Computed values

Ca₂Zn₇ intermetallic in R3̄m, (101̄0) slab | r²SCAN | surface energy γ 0.97 J m-2
beta-LaSc3(BO3)4 in R32 | r²SCAN | shear modulus μ 47 GPa | elastic modulus (E) 129 GPa
Ga₂SiTe in I4̄2d, interstitial Zn | r2SCAN+rVV10 (remark: with one Ga atom pushed out of its site) | insertion voltage for a single Zn atom -0.84 V | lattice volume expansion due to a single zinc interstitial 15.2 Å3
LaIn₂ intermetallic in Imma | r²SCAN | formation energy from the elements -0.67 eV/atom
LiVMoO6 in P21/m | HSE06 | calculated electronic band gap 4.21 eV
SrLi₂SiS₄ in I4̄2m | r²SCAN | bulk modulus B 47 GPa
Cd₂Ca₂Te₃Se in C2 | r2SCAN+rVV10 | shear modulus μ 6 GPa | elastic modulus (E) 16 GPa
erbium indium nitride Er₃InN in Pm3̄m, (211) slab | r²SCAN | surface energy γ 1.53 J m-2
Tl2PbBi in P4mm | PBEsol | total magnetic moment per atom 0.00 μ_B/atom
Cs24Cr7O25(TeO3) in P1 | HSE06 | calculated electronic band gap 2.81 eV
gadolinium lutetium niobium oxide Gd₇LuNb₈O₃₂ in C2 | r²SCAN | mass per unit volume 6.95 g cm⁻³ | E_hull (compound itself excluded from the hull) 1 meV per atom | atomization energy per atom 7.06 eV/atom
sodium titanium bromide Na₂TiBr₆ in R3̄, (0001) slab | r2SCAN+D3 | semilocal ionization energy 7.31 eV | EA (semi-local DFT) 5.53 eV